Calculated properties

Crystal	Space group	Case	Theory	Remark	Isotropic hyperfine coupling constant of ¹⁷⁷Hf [MHz]	Axial part (A∥ − A_iso)/2 of the ¹⁷⁷Hf hyperfine tensor [MHz]
monoclinic HfO2	P2_1/c, no. 14	complex formed by yttrium replacing hafnium and tin replacing hafnium, charge 0, spin 1/2, about C1 symmetry, nucleus: Hf with 7 O at 2.03 to 2.20 Å, 2.2 Å from the atom with the most spin	PBEsol on HSE06 geometries	the isotropic part lacks core polarization	-8.62	-0.37